compound & symmetry & system & theory & remark & result \\
\hline
monoclinic Al$_5$Ni$_{15}$Ce$_4$ & P2/m, no. 10 & - & r²SCAN & the magnetic order is undecided & net magnetic moment μ 0.02 μB per atom \\
monoclinic Co$_5$Y$_4$ & C2/m, no. 12 & - & GGA-PBE & - & mean atomic volume 18.9 Å³/atom \\
tetragonal V$_2$TiH$_6$ & I4/mmm, no. 139 & - & r²SCAN & - & net magnetic moment μ 0.00 μB per atom \\
tetragonal Pd$_2$RhNb & P4/mmm, no. 123 & - & r²SCAN & - & computed energy gap 0.00 eV \\
Cs2Bi2MnS5 & Pnma & - & r²SCAN+rVV10 & - & heat of formation -0.99 eV/atom \\
ErRhIn & P-62m & - & GGA-PBE & 4f moments left out & net magnetic moment μ 0.00 μB per atom \\
orthorhombic CrMn$_4$Se$_5$ & C222$_1$, no. 20 & - & r²SCAN & - & net magnetic moment μ 0.00 μB per atom \\
trigonal ScNaTeSe & P3m1, no. 156 & - & r²SCAN+rVV10 & - & ρ 4.45 g cm⁻³; decomposition energy (negative if stable) 27 meV atom⁻¹; atomisation energy per atom 4.24 eV/atom \\
tetragonal Cu$_2$SrSb$_2$ & P4/nmm, no. 129 & - & r²SCAN+rVV10 & - & net magnetic moment μ 0.00 μB per atom \\
Au2BeAl & P21 & - & GGA-PBE & - & heat of formation -0.23 eV/atom \\
hexagonal OsThI & P6$_3$/mmc, no. 194 & - & r²SCAN+rVV10 & the magnetic order is undecided & maximum local magnetic moment 0.20 μ_B; magnetization 0.07 T; absolute spin polarisation at the Fermi level 16 %; energy of the lowest non-ferromagnetic order relative to the ferromagnetic state 2 meV per magnetic atom \\
α-diiron trioxide & R$\bar{3}$c, no. 167 & element: Fe & PBEsol+U+V & - & average linear-response Hubbard U 6.19 eV; average intersite interaction V with the ligands from linear-response theory 1.06 eV; d-orbital contribution to the valence band maximum from PBEsol+U+V 16 % \\